[HSE06] c-Si, Au-C pair (Au_Si–C_i), charge 0, spin 3/2, about Cs symmetry, nucleus: Si with 4 Si at 2.34 to 2.36 Å, 3.2 Å from the atom with the most spin, mean of 2 alike (remark: a state with opposed spins is lower; the ground state is unsure): spin-up minus spin-down electron count in the atom's Voronoi cell = 0.034 electrons, local s-channel spin population (PAW-sphere projection) = 0.004 electrons, local p-channel spin population (PAW-sphere projection) = 0.012 electrons, d-orbital spin population in the atom's PAW sphere = 0.002 electrons